Q: What does DFT-r2SCAN give for Cl substituting for Co at the coincidence interface of B20 CoSi(001) with N-terminated TiN(111) (one solute atom per 1.15 nm², matched at 6:15 surface cells, rotated by 0°, TiN strained by 1.5% and -2.4%) (remark: not checked against measurements; an idealized interface, with no sites tried inside the TiN; may not be fully relaxed; the host has moments that may be an artifact; the interface was relaxed in a higher electronic state)?
A: The fracture-surface segregation energy of a substitutional solute relative to bulk CoSi, solute on the CoSi side (negative if bound) is -7.89 eV.